## adatom of Al on free-standing puckered monolayer SnSe
hybrid DFT (HSE06) results
q at E_F = E_VBM + E_g/2: 1 e
highest stable charge state: 1 e
minimum stable defect charge q_min: -1 e

## MoS2 (2H, freestanding monolayer, 2% biaxial compression) with Ta in place of one Mo atom
dielectric-dependent range-separated hybrid r2SCAN results
remark: a charge is only barely stable
q at E_F = E_VBM + E_g/2: -1 e
highest stable charge state: 1 e
minimum stable defect charge q_min: -1 e

## S-site Zn in free-standing 2H-WS2 single layer
r2SCAN+rVV10 results
q at E_F = E_VBM + E_g/2: 0.00 e

## P on Se's site in free-standing monolayer WSe2 (2H) under 2% biaxial compression
rev-vdW-DF2 results
q at E_F = E_VBM + E_g/2: -1 e